Formula; Case; Theory; Remark; Base-10 logarithm of the uptake rate on W(110) relative to Si3N4 at 250 °C; Base-10 logarithm of the uptake rate on W(110) relative to Si3N4 at 400 °C; Base-10 logarithm of the uptake rate on W(110) relative to Si3N4 at 550 °C
bare W(110) vs. amorphous Si3N4 (4.3 nm⁻² NH2, 4.3 nm⁻² NH); "initial uptake of MoCl5 after the inhibitor dichlorodimethylsilane (100 Pa; a full layer wherever it stays), precursor pressure of 10 Pa"; transition-state theory on rev-vdW-DF2//r2SCAN+rVV10 (no better than guessing on published processes); "this method missed its lab check on sticking probabilities; first steps on ideal surfaces, not a film's selectivity; one patch of a glass that a learned potential made; the slab has a lower form; this approach missed its lab check on selectivity; uptake on Si3N4 is rough; uptake on W(110) may be too high"; 11.1; 9.9; 9.2